r²SCAN+rVV10 with HSE06 band edges gives the tetragonal AgAuF4(112)/rhombohedral TlErS2(0001) heterojunction (remark: 4f levels left out) a valence offset (film less substrate) of -1.98 eV and a conduction offset (film less substrate) of -1.49 eV.
r²SCAN+rVV10 with HSE06 band edges gives the orthorhombic ThSe2(001)/trigonal BeF2(10-10) heterojunction a valence offset (film less substrate) of 6.28 eV and a conduction offset (film less substrate) of -3.74 eV.
r²SCAN+rVV10 with HSE06 band edges gives the rhombohedral Bi2Se3(0001)/monoclinic As2Te3(001) heterojunction a valence offset (film less substrate) of -0.912 eV and a conduction offset (film less substrate) of -1.36 eV.
r²SCAN+rVV10 with HSE06 band edges gives the tetragonal AlGaAs2(100) [zincblende (110)]/cubic CaO(100) heterojunction a valence offset (film less substrate) of 2.82 eV and a conduction offset (film less substrate) of -0.738 eV.
r²SCAN+rVV10 with HSE06 band edges predicts that Fm-3m LuN(100) on I-42d AgGaS2(110) has a valence offset (film less substrate) of 1.68 eV and a conduction offset (film less substrate) of 0.473 eV.
r²SCAN+rVV10 with HSE06 band edges gives F-43m ZnTe(100) on P-3m1 BaMg2P2(10-11) a valence offset (film less substrate) of 0.292 eV and a conduction offset (film less substrate) of 0.569 eV.
r²SCAN+rVV10 with HSE06 band edges predicts that the cubic ScPtSb(110)/tetragonal SnO2(110) heterojunction has a valence offset (film less substrate) of 3.62 eV and a conduction offset (film less substrate) of 1.54 eV.
r²SCAN+rVV10 with HSE06 band edges predicts that C2/m Al2O3(100) on P63/mmc YCuO2(11-20) has a valence offset (film less substrate) of -1.93 eV and a conduction offset (film less substrate) of 0.782 eV.
r²SCAN+rVV10 with HSE06 band edges gives the cubic CsCl(100)/cubic InP(100) heterojunction, lattice match 2 a valence offset (film less substrate) of -2.49 eV and a conduction offset (film less substrate) of 2.72 eV.
r²SCAN+rVV10 with HSE06 band edges gives the monoclinic PbTi3O7(001)/rhombohedral RbTmS2(0001) heterojunction (remark: 4f levels left out) a valence offset (film less substrate) of 0.506 eV and a conduction offset (film less substrate) of 0.610 eV.
r²SCAN+rVV10 with HSE06 band edges gives the rock-salt NaI(110)/tetragonal CuGaSe2(110) heterojunction a valence offset (film less substrate) of -1.71 eV and a conduction offset (film less substrate) of 1.39 eV.
r²SCAN+rVV10 with HSE06 band edges gives Pnma Sb2Se3(100) on I41/a SrWO4(001) a valence offset (film less substrate) of 2.78 eV and a conduction offset (film less substrate) of -1.83 eV.